{"compound": "AuRbCs4O2Te", "space_group": "P4/mmm", "system": "with the lattice vectors of Cs4RbAuO2Se", "method": "r²SCAN", "mean distance to the nearest neighbour [Å]": 2.720, "mean distance from the Te site to its 12 nearest neighbours [Å]": 3.993}